Formula, Symmetry, Functional, Result
BaBiO₂I, Cmcm, r²SCAN + SOC, valence-band spin splitting 0.00 meV; valence-band spin-splitting coefficient α 0.00 eV Å; CB spin splitting 0.00 meV; CB spin-splitting coefficient α 0.00 eV Å
RbTlGeOSeS, C2/m, r²SCAN + SOC, valence-band spin splitting 0.00 meV; valence-band spin-splitting coefficient α 0.00 eV Å; CB spin splitting 0.00 meV; CB spin-splitting coefficient α 0.00 eV Å
zinc pertechnetate (ZnTc₂O₈), P-3m1, r²SCAN + SOC, valence-band spin splitting 0.00 meV; valence-band spin-splitting coefficient α 0.00 eV Å; CB spin splitting 0.00 meV; CB spin-splitting coefficient α 0.00 eV Å
RbTlS3, P21, r²SCAN + SOC, valence-band spin splitting 33 meV; valence-band spin-splitting coefficient α 0.10 eV Å; CB spin splitting 4 meV
Rb₂N₂Te, C2/c, r²SCAN + SOC, valence-band spin splitting 0.00 meV; valence-band spin-splitting coefficient α 0.00 eV Å; CB spin splitting 0.00 meV; CB spin-splitting coefficient α 0.00 eV Å
SrNi2S4, P21/m, r²SCAN + SOC, valence-band spin splitting 0.00 meV; valence-band spin-splitting coefficient α 0.00 eV Å; CB spin splitting 0.00 meV; CB spin-splitting coefficient α 0.00 eV Å
Rb₂Hg₃Te₂, C2/m, r²SCAN + SOC, valence-band spin splitting 0.00 meV; valence-band spin-splitting coefficient α 0.00 eV Å; CB spin splitting 0.00 meV; CB spin-splitting coefficient α 0.00 eV Å
C11H18BNO5, P21, r²SCAN + SOC, valence-band spin splitting 0.00 meV; CB spin splitting 0.00 meV